First-principles data

crystal; space group; case; method; remark; result
Fe2SiO4; Fmm2, orthorhombic; -; DFT-LDA; doubtful; average DOS within approximately ±0.4 eV of the Fermi level 0.621 states/eV per atom
RuCoNi2Ge4; Pm, monoclinic; (001) in-plane biaxial strain of +3%; DFT (PBEsol); -; "average DOS within approximately ±0.4 eV of the Fermi level 0.473 states/eV per atom; total energy per atom referenced to zero strain 20.87 meV atom⁻¹; direction-averaged in-plane stress σip (positive for tension) 7.777 GPa"
CrTiTaN3; P-3m1, trigonal; -; WC; -; "average DOS within approximately ±0.4 eV of the Fermi level 0.420 states/eV per atom; spin polarisation in the vicinity of the Fermi level -6.26 %; maximum local spin moment 2.194 μB"
Mo3ReS6Se2; P3m1; -; PBE+D3(BJ); -; average DOS within approximately ±0.4 eV of the Fermi level 0.217 states/eV per atom
VCo2NiSi2; P21/m, monoclinic; +0.5% uniaxial deformation along [001]; revPBE; -; average DOS within approximately ±0.4 eV of the Fermi level 0.867 states/eV per atom
In3O4; Fd-3m, cubic; -; r2SCAN meta-GGA; -; average DOS within approximately ±0.4 eV of the Fermi level 0.175 states/eV per atom
AlB5P6; Amm2; -; vdW-DF-cx; -; average DOS within approximately ±0.4 eV of the Fermi level 0.062 states/eV per atom
Cu2PBr; P-6m2, hexagonal; under 4 GPa; PBE+D3(BJ); -; average DOS within approximately ±0.4 eV of the Fermi level 0.336 states/eV per atom
Pt4S3Se5; P3m1, trigonal; P3m1-type order, 38% pairs of dissimilar atoms; SCAN; -; average DOS within approximately ±0.4 eV of the Fermi level 0.185 states/eV per atom
Re4S5Se3; P3m1, trigonal; -; optB88-vdW; -; average DOS within approximately ±0.4 eV of the Fermi level 0.728 states/eV per atom
La11Ni4In9; Cmmm, orthorhombic; -; revPBE; -; average DOS within approximately ±0.4 eV of the Fermi level 0.729 states/eV per atom
Ti3ReS5Se3; P3m1; -; optB88-vdW; -; average DOS within approximately ±0.4 eV of the Fermi level 0.424 states/eV per atom
Fe3Co2Ni7; Amm2, orthorhombic; +2% axial strain along [001] at fixed cross-section; DFT (PBEsol); -; "average DOS within approximately ±0.4 eV of the Fermi level 0.836 states/eV per atom; spin polarisation in the vicinity of the Fermi level -52.26 %; maximum local spin moment 2.773 μB; σ (uniaxial, tension positive) 7.341 GPa"
Sn7Si5; P3m1, trigonal; (0001) in-plane biaxial strain of -2%; DFT (PBEsol); -; "average DOS within approximately ±0.4 eV of the Fermi level 0.160 states/eV per atom; direction-averaged in-plane stress σip (positive for tension) -2.220 GPa"
Ir2NiCuAl8; C222, orthorhombic; -; DFT (PBEsol); -; average DOS within approximately ±0.4 eV of the Fermi level 0.426 states/eV per atom
HfZrNb2S8; C2/m, monoclinic; -; r2SCAN+rVV10; -; average DOS within approximately ±0.4 eV of the Fermi level 0.372 states/eV per atom
GeSi5C5Sn; Pm, monoclinic; (001) in-plane biaxial strain of +1%; r2SCAN meta-GGA; -; average DOS within approximately ±0.4 eV of the Fermi level 0.096 states/eV per atom
NbWV2O8; Cmm2, orthorhombic; (100) in-plane biaxial strain of +2.4%; DFT (PBEsol); -; "average DOS within approximately ±0.4 eV of the Fermi level 0.417 states/eV per atom; spin polarisation in the vicinity of the Fermi level 17.88 %; maximum local spin moment 1.616 μB; total energy per atom referenced to zero strain 17.22 meV atom⁻¹; direction-averaged in-plane stress σip (positive for tension) 10.56 GPa"
CoZn; P6/mmm, hexagonal; ferromagnetic; DFT (PBEsol); -; "average DOS within approximately ±0.4 eV of the Fermi level 0.828 states/eV per atom; spin polarisation in the vicinity of the Fermi level -50.22 %; maximum local spin moment 1.349 μB"
MoVSn2S8; C2/m; -; DFT-LDA; -; average DOS within approximately ±0.4 eV of the Fermi level 0.499 states/eV per atom
HfZrCN; Pm, monoclinic; -; DFT-LDA; -; average DOS within approximately ±0.4 eV of the Fermi level 0.242 states/eV per atom
LiMn2Te4; Fd-3m, cubic; opposite spins on successive (001) layers; r2SCAN meta-GGA; -; "average DOS within approximately ±0.4 eV of the Fermi level 0.434 states/eV per atom; maximum local spin moment 3.739 μB"
Hf2Zr4CB5; P3m1, trigonal; -3% axial strain along [0001] at fixed cross-section; DFT (PBEsol); -; "average DOS within approximately ±0.4 eV of the Fermi level 0.492 states/eV per atom; total energy per atom referenced to zero strain 11.61 meV atom⁻¹; σ (uniaxial, tension positive) -8.592 GPa"
GaTa; Pmmn, orthorhombic; keeping the TiTa lattice; DFT (PBEsol); -; average DOS within approximately ±0.4 eV of the Fermi level 0.676 states/eV per atom